unsupported (111) nanosheet comprising 5 cationic layers of orthorhombic Pca21-HfO₂, polar c axis, 45 Å² surface cell with 1 H₂O adsorbed per face and 1 H⁺ moved from the P+ face to the P− face
functional: r2SCAN+rVV10
remark: not checked against measurements
surface energy (mean of both faces, relative to the crystal and free H2O at 0 K): 1.0 J/m2
energy relative to the bulk monoclinic (P21/c) phase and free H2O at 0 K: 329.0 meV per cation
energy of the crystal that it was cut from relative to the bulk monoclinic (P21/c) phase: 44.8 meV per cation
energy change from the bare film (per cell, taking up H2O, negative if favorable): -4.201 eV